DFT results

formula  symmetry  case  functional  remark  result
GaN2Y  #166  -  PET-MAD-S 1.6 (machine-learned potential)  without LO-TO splitting  top optical phonon 626 cm⁻¹
CHfSeZr  #160  under biaxial strain of -1.2% in the (0001) plane  DFT (PBEsol)  -  strain normal to the (0001) plane 0.855 %